{"compound": "CrWCu₈", "space_group": "No. 10", "method": "DFT-PBEsol", "remark": "doubtful: the cell and its end members may not have kept one structure", "energy of mixing ΔE_mix (reference states: WCu₄ and CrCu₄, both in space group R3̄m) [meV atom⁻¹]": -11.78}